DFT results

Ag2Ge4O9 (Pca21) was studied in SevenNet-0 (machine-learned potential), where its bulk modulus K equals 40 GPa.
WPt2Co (No. 63) was studied in AM05, where its magnetic moment per atom equals 0.1 μ_B/atom.
Within rev-vdW-DF2, HOF (No. 19) is found to have a volume per atom of 9 Å3/atom.
Within Stillinger-Weber (force field), Cd3STe2 (No. 44) (-3% (001) biaxial strain, out-of-plane dimension fixed) is found to have an E_strain of 18.39 meV/atom and a mean in-plane stress σ∥ (positive = tensile) of -3.378 GPa.
Within HSE06, Ge2Ga2Se5 (No. 164) is found to have a density of states within about 0.2 eV of the Fermi energy of 0.078 states/eV per atom.
InAl2N2As (No. 156) was studied in vdW-DF2 (remark: doubtful), where its 589 nm reflectivity equals 32.04 % and its refractive index at 589 nm equals 1.813.
Within MACE-MPA-0 (machine-learned potential), NiIr7 (No. 139) is found to have a GH of 189.8 GPa, a Young's modulus E in the Hill approximation of 489.7 GPa, an elastic modulus C11 of 601.3 GPa, an elastic modulus C12 of 292.8 GPa, an elastic modulus C13 of 280.7 GPa and an elastic modulus C33 of 588.3 GPa.
Mg3Sc2Co2 (C2/m) (-2.4% uniaxial strain along [001], other dimensions held) was studied in r2SCAN, where its mean distance to the closest neighbouring atom equals 2.499 angstrom, its shortest Mg nearest-neighbour distance equals 2.605 angstrom and its longest Mg–X distance (X = first-shell neighbor) equals 3.315 angstrom.